Calculated properties

corundum-type Mn2O3 (R-3c)
functional: DFT-HSE06
enthalpy of formation: -1.7 eV atom⁻¹
experiment: Mn2O3 (cubic, Ia-3): formation enthalpy = -958 kJ/mol, or -1.99 eV/atom (298 K)

cubic TiNi4Cu (F-43m)
functional: HISS
bulk modulus K: 204 GPa

Au2SnInSb (P3m1)
functional: DFT-r2SCAN
ρ: 10.17 g cm⁻³
avg. NN distance r_NN: 2.810 Å
a-axis lattice constant: 4.468 Å
lattice constant c: 7.074 Å
⟨d⟩ from the Sn site to its 7 NNs: 3.009 Å

rhombohedral ordered CdIn1.5Ga0.5O4 (R-3m)
functional: r²SCAN+D4
m_e*: 0.20 m_e

tetragonal HfTiZrNi4Sb4 (I-4)
functional: DFT-r2SCAN
volume per atom: 19 Å³ per atom

tetragonal Cs2CdCl2Br2 (I4/mmm)
functional: DFT-PBEsol
volume per atom: 35 Å³ per atom

CaYPS (R3m)
functional: LMBJ
m_h* (harmonic average over directions): 0.559 m_e

monoclinic BaPbC4N4S4 (C2)
functional: optB88-vdW
remark: doubtful: it includes the strain energy of another functional's geometry
enthalpy of formation: -0.3 eV atom⁻¹

orthorhombic KLi2F3 (Immm), biaxially strained by +1.6% in the (010) plane
functional: DFT-r2SCAN
calculated VBM–CBM gap: 8.1 eV

orthorhombic ordered In0.5Al0.5As0.75Sb0.25 (Amm2)
functional: PET-OMAD-S (machine-learned potential)
enthalpy of formation: -0.2 eV atom⁻¹

orthorhombic MnIr2 (Cmmm)
functional: BEEF-vdW
total magnetic moment per atom: 0.8 Bohr magnetons per atom

hexagonal HfTe2 (P6_3mc)
functional: vdW-DF3-opt1
density of states N(E) averaged over approximately E_F ± 0.2 eV: 0.307 states/eV per atom

La2MnO4 (I4/mmm)
functional: PBEsol+SOC
remark: not the ground state
total magnetic moment per atom: 0.6 Bohr magnetons per atom

rhombohedral ScGaO3 (R-3)
functional: DFT-r2SCAN
lowest zone-centre optic mode frequency (negative when imaginary): 173.8 cm⁻¹
direction-averaged lattice contribution to the thermal conductivity at 300 K: 10.78 W/(m·K)
lattice thermal conductivity perpendicular to the c axis at 300 K: 10.76 W/(m·K)
lattice thermal conductivity in the c direction at 300 K: 10.81 W/(m·K)
isotropic average of the lattice thermal conductivity tensor at 300 K in the absence of isotopic disorder: 10.81 W/(m·K)

tetragonal AgAlTe2 (I-42d), +1.6% biaxial strain parallel to (110), zero out-of-plane strain
functional: r²SCAN+D3(BJ)
total energy per atom referenced to zero strain: 5.214 meV per atom
average in-plane normal stress (+ tensile, − compressive): 1.674 GPa

tetragonal Pt3Cu (I4/mmm), with the lattice vectors of Co3Cu
functional: TM
density of states N(E) averaged over approximately E_F ± 0.2 eV: 0.819 states/eV per atom
average Fermi velocity: 3.698 10⁵ m/s